Computed values

At the r²SCAN+rVV10 level, SnPtS2Se2 in P-3m1 (+2% biaxial strain in the (0001) plane) shows a volume per atom of 22.8 Å³/atom.